First-principles data

Formula & Space group & Case & Theory & Result \\
\hline
LaCo$_{2}$B$_{2}$ & No. 139 & -3% biaxial strain in the (001) plane & HSE06 & volume 12.5 A^3/atom \\
Y$_{2}$CuO$_{2}$ & No. 139 & - & HSE06 & bulk elastic modulus 78 GPa \\
AuCuAl$_{2}$Te$_{4}$ & No. 121 & - & PBEsol & C$_{13}$ 47.82 GPa; C$_{33}$ 74.95 GPa; C$_{44}$ 28.89 GPa; Hill-averaged Poisson ratio 0.333; polycrystalline P-wave velocity 3.761 km s⁻¹; polycrystalline shear wave velocity 1.881 km s⁻¹ \\
TiNb5Fe4Pd2 & I4/mmm & - & r²SCAN & computed energy band gap 0.00 eV \\
Cs$_{2}$AcLaSe$_{3}$S & No. 6 & - & TM & directionally averaged hole effective mass (harmonic mean) 0.680 m₀; energy of mixing ΔE$_{mix}$ (reference states: Cs$_{2}$AcLaS$_{4}$ and Cs$_{2}$AcLaSe$_{4}$, both in space group P2/m) 5.153 meV/atom \\
Na2CdGeTe2Se2 & C2 & - & PBEsol & enthalpy of formation -0.53 eV per atom \\
Ca$_{3}$Al$_{2}$As$_{4}$ & No. 15 & -2.4% biaxial strain in the (010) plane & DSH & computed minimum direct band gap 1.762 eV \\
MgBe$_{5}$S$_{2}$Te$_{4}$ & No. 156 & +3% uniaxial strain along [0001] & PBEsol+D3(BJ) & computed energy band gap 0.16 eV \\
Ag$_{2}$HgGeTe$_{4}$ & No. 121 & - & r²SCAN & enthalpy of formation -0.12 eV per atom \\
SrZn2O3 & Immm & - & PBEsol+D3 & effective mass of electrons 0.27 m₀ \\
CrB-type ZrAl & No. 63 & - & PET-OMAD-S (machine-learned potential) & volume 19.2 A^3/atom \\
HfVSe$_{2}$Te$_{2}$ & No. 10 & on the lattice of HfZrSe2Te2 & HSE06+D3(BJ) & electronic DOS in a window of about ±0.2 eV centered on the Fermi energy 0.258 states/eV per atom; DOS spin polarization near E$_{F}$ 32.60 %; maximum site-projected spin moment 1.899 μB \\
BaCuGa$_{3}$ & No. 107 & - & PET-OMat-S (machine-learned potential) & modulus of rigidity (Hill average) 27.49 GPa; Young's modulus (Voigt–Reuss–Hill average) 69.72 GPa; C$_{11}$ 87.00 GPa; C$_{12}$ 24.58 GPa; C$_{13}$ 38.10 GPa; C$_{33}$ 74.91 GPa \\
ordered Ge$_{0.25}$Si$_{0.75}$ & No. 148 & +1% uniaxial strain along [0001], other dimensions held & r²SCAN & electronic DOS in a window of about ±0.2 eV centered on the Fermi energy 0.061 states/eV per atom; total energy per atom referenced to zero strain 0.956 meV/atom; applied uniaxial stress (σ > 0 for tension) 1.740 GPa \\
Ag5Sn & C2 & - & MACE-MPA-0 (machine-learned potential) & lowest zone-center optical phonon frequency (negative if imaginary) 54.65 1/cm \\
B$_{7}$N$_{4}$P$_{3}$ & No. 119 & at 4.5 GPa & r²SCAN & lowest zone-center optical phonon frequency (negative if imaginary) 196.0 1/cm; orientation-averaged phonon thermal conductivity at room temperature 120.5 W/(m K); 300 K lattice thermal conductivity (LTC) transverse to the c axis 146.1 W/(m K); directionally averaged lattice thermal conductivity at room temperature without isotope scattering 131.7 W/(m K) \\